Computed values

formula	case	method	remark	result
a 2-atom Sn cluster on W(110)	lowest form found, unreacted with the surface	RPBE	the same calculation in r2SCAN+rVV10 missed its lab check	island binding energy per atom with respect to well-separated adatoms (> 0 if bound) 0.10 eV; reaction energy for cluster(N) → cluster(N−1) + isolated adatom, all adsorbed 0.20 eV; per-atom atomisation energy of the adsorbed cluster into gas-phase atoms, leaving the clean slab 3.99 eV
adsorbed rhodium cluster of 4 atoms on clean TiC(100)	most stable configuration found, no reaction with the surface	r²SCAN+rVV10	this method missed its lab check; rests on an intact structure that is metastable against reacting with the surface	island binding energy per atom with respect to well-separated adatoms (> 0 if bound) 0.58 eV; reaction energy for cluster(N) → cluster(N−1) + isolated adatom, all adsorbed 0.88 eV; energy per metal atom referenced to the bulk phase of the metal 1.05 eV; per-atom atomisation energy of the adsorbed cluster into gas-phase atoms, leaving the clean slab 4.74 eV; dissociation energy into adsorbed 2-atom and 2-atom clusters 0.79 eV
Al_4 on TiN(111) with the next N plane completely substituted by NH groups	most stable configuration found, no reaction with the surface	GGA-PBEsol	the same calculation in r2SCAN+rVV10 missed its lab check; an idealized termination	island binding energy per atom with respect to well-separated adatoms (> 0 if bound) -0.26 eV; reaction energy for cluster(N) → cluster(N−1) + isolated adatom, all adsorbed -0.34 eV; energy per metal atom referenced to the bulk phase of the metal 0.30 eV; per-atom atomisation energy of the adsorbed cluster into gas-phase atoms, leaving the clean slab 3.51 eV; dissociation energy into adsorbed 2-atom and 2-atom clusters -0.53 eV
Rh_3 on clean α-Al2O3(0001)	most stable configuration found, no reaction with the surface	GGA-PBEsol	the same calculation in r2SCAN+rVV10 missed its lab check; the flat form isn't level	island binding energy per atom with respect to well-separated adatoms (> 0 if bound) 1.25 eV; reaction energy for cluster(N) → cluster(N−1) + isolated adatom, all adsorbed 2.13 eV; energy per metal atom referenced to the bulk phase of the metal 2.96 eV; per-atom atomisation energy of the adsorbed cluster into gas-phase atoms, leaving the clean slab 3.72 eV
cluster of 4 Rh atoms on Cu(111)	most stable configuration found, no reaction with the surface	GGA-PBEsol	the same calculation in r2SCAN+rVV10 missed its lab check	island binding energy per atom with respect to well-separated adatoms (> 0 if bound) 1.02 eV; reaction energy for cluster(N) → cluster(N−1) + isolated adatom, all adsorbed 1.59 eV; energy per metal atom referenced to the bulk phase of the metal 1.48 eV; per-atom atomisation energy of the adsorbed cluster into gas-phase atoms, leaving the clean slab 5.20 eV; dissociation energy into adsorbed 2-atom and 2-atom clusters 2.00 eV
3-atom Mo cluster on the clean buckled-dimer Si(100)-p(2×2) surface	most stable configuration found, no reaction with the surface	r²SCAN+rVV10	this method missed its lab check; may include a change of the surface itself; an atom lies within the surface; rests on an intact structure that is metastable against reacting with the surface	island binding energy per atom with respect to well-separated adatoms (> 0 if bound) 0.42 eV; reaction energy for cluster(N) → cluster(N−1) + isolated adatom, all adsorbed 0.33 eV; energy per metal atom referenced to the bulk phase of the metal 1.47 eV; per-atom atomisation energy of the adsorbed cluster into gas-phase atoms, leaving the clean slab 4.52 eV
Co_6 on 2D hexagonal BN (monolayer)	most stable configuration found, no reaction with the surface	GGA-PBEsol	the same calculation in r2SCAN+rVV10 missed its lab check	island binding energy per atom with respect to well-separated adatoms (> 0 if bound) 2.56 eV; reaction energy for cluster(N) → cluster(N−1) + isolated adatom, all adsorbed 3.92 eV; energy per metal atom referenced to the bulk phase of the metal 2.37 eV; per-atom atomisation energy of the adsorbed cluster into gas-phase atoms, leaving the clean slab 3.45 eV; dissociation energy into adsorbed 4-atom and 2-atom clusters 4.39 eV; dissociation energy into adsorbed 3-atom and 3-atom clusters 5.54 eV
Pd_5 cluster on Ru(0001) with a 1/4 ML (2×2) O overlayer in hcp hollow sites	most stable configuration found, no reaction with the surface	r²SCAN+rVV10	this method missed its lab check; a larger cell may hold a lower, longer shape; rests on an intact structure that is metastable against reacting with the surface; the slab's magnetism may be an artefact	island binding energy per atom with respect to well-separated adatoms (> 0 if bound) 0.23 eV; reaction energy for cluster(N) → cluster(N−1) + isolated adatom, all adsorbed 0.41 eV; per-atom atomisation energy of the adsorbed cluster into gas-phase atoms, leaving the clean slab 3.92 eV; dissociation energy into adsorbed 3-atom and 2-atom clusters 0.58 eV
a 4-atom Cu cluster on bare monoclinic ZrO2(-111)	lowest form found, unreacted with the surface	rev-vdW-DF2	the same calculation in r2SCAN+rVV10 missed its lab check	island binding energy per atom with respect to well-separated adatoms (> 0 if bound) 1.11 eV; reaction energy for cluster(N) → cluster(N−1) + isolated adatom, all adsorbed 1.80 eV; energy per metal atom referenced to the bulk phase of the metal 1.24 eV; per-atom atomisation energy of the adsorbed cluster into gas-phase atoms, leaving the clean slab 2.36 eV; dissociation energy into adsorbed 2-atom and 2-atom clusters 0.82 eV
W_5 adsorbed on pristine β-Si3N4(0001)	most stable configuration found, no reaction with the surface	GGA-PBEsol	the same calculation in r2SCAN+rVV10 missed its lab check; an atom lies within the surface; the surface is metastable, as it has a lower form; the flat form isn't level	island binding energy per atom with respect to well-separated adatoms (> 0 if bound) -0.03 eV; reaction energy for cluster(N) → cluster(N−1) + isolated adatom, all adsorbed -0.36 eV; energy per metal atom referenced to the bulk phase of the metal 1.76 eV; per-atom atomisation energy of the adsorbed cluster into gas-phase atoms, leaving the clean slab 7.39 eV
a 4-atom Ti cluster on Ir(111)	lowest form found, unreacted with the surface	r²SCAN+rVV10	this method missed its lab check	island binding energy per atom with respect to well-separated adatoms (> 0 if bound) -0.41 eV; reaction energy for cluster(N) → cluster(N−1) + isolated adatom, all adsorbed -0.70 eV; energy per metal atom referenced to the bulk phase of the metal -1.14 eV; per-atom atomisation energy of the adsorbed cluster into gas-phase atoms, leaving the clean slab 6.02 eV; dissociation energy into adsorbed 2-atom and 2-atom clusters -0.72 eV
adsorbed manganese cluster of 2 atoms on clean AlN(10-10)	most stable configuration found, no reaction with the surface	r²SCAN+rVV10	this method missed its lab check; the program warned about an electronic state	island binding energy per atom with respect to well-separated adatoms (> 0 if bound) 0.27 eV; reaction energy for cluster(N) → cluster(N−1) + isolated adatom, all adsorbed 0.53 eV; per-atom atomisation energy of the adsorbed cluster into gas-phase atoms, leaving the clean slab 2.53 eV
adsorbed cobalt cluster of 2 atoms on clean GaN(10-10)	most stable configuration found, no reaction with the surface	HSE06+D3(BJ)//r²SCAN+rVV10	the same calculation in r2SCAN+rVV10 missed its lab check	island binding energy per atom with respect to well-separated adatoms (> 0 if bound) 0.03 eV; reaction energy for cluster(N) → cluster(N−1) + isolated adatom, all adsorbed 0.05 eV; per-atom atomisation energy of the adsorbed cluster into gas-phase atoms, leaving the clean slab 2.40 eV
a 5-atom Fe cluster on monolayer MoS2	lowest form found, unreacted with the surface	rev-vdW-DF2	the same calculation in r2SCAN+rVV10 missed its lab check; rests on an intact structure that is metastable against reacting with the surface	island binding energy per atom with respect to well-separated adatoms (> 0 if bound) 0.85 eV; reaction energy for cluster(N) → cluster(N−1) + isolated adatom, all adsorbed 1.15 eV; energy per metal atom referenced to the bulk phase of the metal 1.90 eV; per-atom atomisation energy of the adsorbed cluster into gas-phase atoms, leaving the clean slab 3.13 eV; dissociation energy into adsorbed 3-atom and 2-atom clusters 2.26 eV
palladium cluster (n = 6) on a bare theta-phase TaN(0001) substrate with an tantalum-terminated surface	most stable configuration found, no reaction with the surface	GGA-PBEsol	the same calculation in r2SCAN+rVV10 missed its lab check; a larger cell may hold a lower, longer shape	island binding energy per atom with respect to well-separated adatoms (> 0 if bound) 0.06 eV; reaction energy for cluster(N) → cluster(N−1) + isolated adatom, all adsorbed 0.11 eV; energy per metal atom referenced to the bulk phase of the metal -1.04 eV; per-atom atomisation energy of the adsorbed cluster into gas-phase atoms, leaving the clean slab 5.48 eV; dissociation energy into adsorbed 4-atom and 2-atom clusters 0.19 eV; dissociation energy into adsorbed 3-atom and 3-atom clusters 0.15 eV
Cu_6/1T-HfS2 (monolayer)	most stable configuration found, no reaction with the surface	r²SCAN+rVV10	this method missed its lab check	island binding energy per atom with respect to well-separated adatoms (> 0 if bound) -0.14 eV; reaction energy for cluster(N) → cluster(N−1) + isolated adatom, all adsorbed 0.19 eV; energy per metal atom referenced to the bulk phase of the metal 1.36 eV; per-atom atomisation energy of the adsorbed cluster into gas-phase atoms, leaving the clean slab 2.78 eV; dissociation energy into adsorbed 4-atom and 2-atom clusters 0.65 eV; dissociation energy into adsorbed 3-atom and 3-atom clusters 1.06 eV
adsorbed aluminum cluster of 3 atoms on clean GaAs(110)	most stable configuration found, no reaction with the surface	GGA-PBEsol	the same calculation in r2SCAN+rVV10 missed its lab check; the flat form isn't level	island binding energy per atom with respect to well-separated adatoms (> 0 if bound) 0.37 eV; reaction energy for cluster(N) → cluster(N−1) + isolated adatom, all adsorbed 0.66 eV; energy per metal atom referenced to the bulk phase of the metal 0.92 eV; per-atom atomisation energy of the adsorbed cluster into gas-phase atoms, leaving the clean slab 2.89 eV
cluster of 2 Al atoms on Pt(111)	most stable configuration found, no reaction with the surface	r²SCAN+rVV10	this method missed its lab check; the program warned about an electronic state	island binding energy per atom with respect to well-separated adatoms (> 0 if bound) -0.06 eV; reaction energy for cluster(N) → cluster(N−1) + isolated adatom, all adsorbed -0.12 eV; energy per metal atom referenced to the bulk phase of the metal -1.48 eV; per-atom atomisation energy of the adsorbed cluster into gas-phase atoms, leaving the clean slab 5.22 eV
cluster of 3 Ta atoms on a 4H-SiC(0001) surface whose top-layer Si atoms are each terminated by a single H	lowest-energy structure found, surface reactions included	rev-vdW-DF2	the same calculation in r2SCAN+rVV10 missed its lab check; it reacts with the surface, and a lower structure may well be missing	island binding energy per atom with respect to well-separated adatoms (> 0 if bound) 1.91 eV; energy per metal atom referenced to the bulk phase of the metal 2.60 eV; per-atom atomisation energy of the adsorbed cluster into gas-phase atoms, leaving the clean slab 5.66 eV
adsorbed ruthenium cluster of 4 atoms on clean RuO2(110)	most stable configuration found, no reaction with the surface	GGA-PBEsol	the same calculation in r2SCAN+rVV10 missed its lab check; the slab's magnetism may be an artefact	island binding energy per atom with respect to well-separated adatoms (> 0 if bound) 1.22 eV; energy per metal atom referenced to the bulk phase of the metal 1.85 eV; per-atom atomisation energy of the adsorbed cluster into gas-phase atoms, leaving the clean slab 5.91 eV
adsorbed cobalt cluster of 2 atoms on clean MgO(100)	most stable configuration found, no reaction with the surface	HSE06+D3(BJ)//r²SCAN+rVV10	the same calculation in r2SCAN+rVV10 missed its lab check	island binding energy per atom with respect to well-separated adatoms (> 0 if bound) 0.25 eV; reaction energy for cluster(N) → cluster(N−1) + isolated adatom, all adsorbed 0.51 eV; per-atom atomisation energy of the adsorbed cluster into gas-phase atoms, leaving the clean slab 1.51 eV
adsorbed gold cluster of 6 atoms on clean TaC(100)	most stable configuration found, no reaction with the surface	RPBE	the same calculation in r2SCAN+rVV10 missed its lab check; a larger cell may hold a lower, longer shape	island binding energy per atom with respect to well-separated adatoms (> 0 if bound) 0.13 eV; reaction energy for cluster(N) → cluster(N−1) + isolated adatom, all adsorbed -0.15 eV; energy per metal atom referenced to the bulk phase of the metal 0.26 eV; per-atom atomisation energy of the adsorbed cluster into gas-phase atoms, leaving the clean slab 2.20 eV; dissociation energy into adsorbed 4-atom and 2-atom clusters 0.06 eV; dissociation energy into adsorbed 3-atom and 3-atom clusters 0.55 eV
Mo5 cluster on Mo(110)	most stable configuration found, no reaction with the surface	GGA-PBEsol	the same calculation in r2SCAN+rVV10 missed its lab check	island binding energy per atom with respect to well-separated adatoms (> 0 if bound) 0.45 eV; reaction energy for cluster(N) → cluster(N−1) + isolated adatom, all adsorbed 0.42 eV; energy per metal atom referenced to the bulk phase of the metal 0.74 eV; per-atom atomisation energy of the adsorbed cluster into gas-phase atoms, leaving the clean slab 6.38 eV; dissociation energy into adsorbed 3-atom and 2-atom clusters 0.85 eV
2-atom Mo cluster on bare C54-TiSi2(001)	most stable configuration found, no reaction with the surface	r²SCAN+rVV10	this method missed its lab check; rests on an intact structure that is metastable against reacting with the surface; the thin slab distorts; the surface is metastable, as it has a lower form	island binding energy per atom with respect to well-separated adatoms (> 0 if bound) 0.39 eV; reaction energy for cluster(N) → cluster(N−1) + isolated adatom, all adsorbed 0.78 eV; energy per metal atom referenced to the bulk phase of the metal 1.73 eV; per-atom atomisation energy of the adsorbed cluster into gas-phase atoms, leaving the clean slab 4.26 eV
adsorbed manganese cluster of 5 atoms on clean monoclinic HfO2(-111)	most stable configuration found, no reaction with the surface	GGA-PBEsol	the same calculation in r2SCAN+rVV10 missed its lab check; rests on an intact structure that is metastable against reacting with the surface	island binding energy per atom with respect to well-separated adatoms (> 0 if bound) 1.11 eV
a 4-atom W cluster on bare ZrN(100)	lowest form found, unreacted with the surface	GGA-PBEsol	the same calculation in r2SCAN+rVV10 missed its lab check	island binding energy per atom with respect to well-separated adatoms (> 0 if bound) 1.96 eV; reaction energy for cluster(N) → cluster(N−1) + isolated adatom, all adsorbed 3.56 eV; energy per metal atom referenced to the bulk phase of the metal 2.39 eV; per-atom atomisation energy of the adsorbed cluster into gas-phase atoms, leaving the clean slab 6.76 eV; dissociation energy into adsorbed 2-atom and 2-atom clusters 3.30 eV
adsorbed tungsten cluster of 4 atoms on single-layer WSe2	most stable configuration found, no reaction with the surface	HSE06+D3(BJ)//r²SCAN+rVV10	the same calculation in r2SCAN+rVV10 missed its lab check; rests on an intact structure that is metastable against reacting with the surface; the program warned about an electronic state	island binding energy per atom with respect to well-separated adatoms (> 0 if bound) 2.76 eV; dissociation energy into adsorbed 2-atom and 2-atom clusters 5.47 eV
Rh_4 cluster on α-cristobalite SiO2(101) with 4.9 single silanols per nm²	most stable configuration found, no reaction with the surface	HSE06+D3(BJ)//r²SCAN+rVV10	the same calculation in r2SCAN+rVV10 missed its lab check; may include a change of the surface itself; rests on an intact structure that is metastable against reacting with the surface	island binding energy per atom with respect to well-separated adatoms (> 0 if bound) 1.25 eV; per-atom atomisation energy of the adsorbed cluster into gas-phase atoms, leaving the clean slab 2.23 eV; dissociation energy into adsorbed 2-atom and 2-atom clusters 2.93 eV
Pt_5 adsorbed on pristine β-Mo2N(001)	most stable configuration found, no reaction with the surface	GGA-PBEsol	the same calculation in r2SCAN+rVV10 missed its lab check	island binding energy per atom with respect to well-separated adatoms (> 0 if bound) -0.01 eV; reaction energy for cluster(N) → cluster(N−1) + isolated adatom, all adsorbed 0.51 eV; energy per metal atom referenced to the bulk phase of the metal 0.00 eV
Sb_6/graphene	most stable configuration found, no reaction with the surface	GGA-PBEsol	the same calculation in r2SCAN+rVV10 missed its lab check	island binding energy per atom with respect to well-separated adatoms (> 0 if bound) 2.56 eV; reaction energy for cluster(N) → cluster(N−1) + isolated adatom, all adsorbed 3.16 eV; per-atom atomisation energy of the adsorbed cluster into gas-phase atoms, leaving the clean slab 2.60 eV; dissociation energy into adsorbed 4-atom and 2-atom clusters 1.42 eV; dissociation energy into adsorbed 3-atom and 3-atom clusters 3.11 eV
adsorbed gold cluster of 3 atoms on single-layer WS2	most stable configuration found, no reaction with the surface	r²SCAN+rVV10	this method missed its lab check	island binding energy per atom with respect to well-separated adatoms (> 0 if bound) 1.06 eV; reaction energy for cluster(N) → cluster(N−1) + isolated adatom, all adsorbed 1.15 eV; energy per metal atom referenced to the bulk phase of the metal 1.80 eV; per-atom atomisation energy of the adsorbed cluster into gas-phase atoms, leaving the clean slab 2.02 eV
6-atom Al cluster on the clean buckled-dimer Ge(100)-p(2×2) surface	most stable configuration found, no reaction with the surface	HSE06+D3(BJ)//r²SCAN+rVV10	the same calculation in r2SCAN+rVV10 missed its lab check; may include a change of the surface itself; a larger cell may hold a lower, longer shape; the flat form isn't level	island binding energy per atom with respect to well-separated adatoms (> 0 if bound) 0.58 eV; per-atom atomisation energy of the adsorbed cluster into gas-phase atoms, leaving the clean slab 3.43 eV; dissociation energy into adsorbed 4-atom and 2-atom clusters 0.05 eV